Q: What does ωB97X-D3(BJ) give for the reactant complex of the gas-phase ligand exchange W((CH3)3CN)2(N(CH3)2)2 + AlH3 → WH((CH3)3CN)2(N(CH3)2) + AlH2(N(CH3)2) (singlet)?
A: The d(W–N) for the bond broken by the reaction is 1.97 Å, the Mayer bond order of the reaction's scissile W–N bond is 1.09, the d(Al–H) for the bond broken by the reaction is 1.67 Å, the Mayer bond order of the reaction's scissile Al–H bond is 0.58, the d(W–H) for the bond formed by the reaction is 2.05 Å and the bond order (Mayer) of the W–H bond formed on going from reactants to products is 0.31.

Task: estimate the B3LYP-D4/C-PCM result for the second transition state in the aqueous cleavage of the W-N bond of WO2(OH)-NHWO2OH (a cluster model of the oxidised surface of a nitride of W) by HO2⁻ (keeping its O-O bond) (3 further explicit waters, etchant at 1 mol/L, a path on which the metal first binds the new group; at this point: H transfer).
Answer: W-N bond distance (bond to the leaving group) 2.421 Å and unsigned wavenumber of the imaginary mode 420 cm-1